{"formula": "monoclinic Zn₄AgAuCu", "sg": "P2/m", "xc": "LDA", "remark": "doubtful: it includes the strain energy of another functional's geometry", "energy of mixing from Au2AgZn4 and Cu2AgZn4 in the R-3m structure [meV/atom]": 15.58}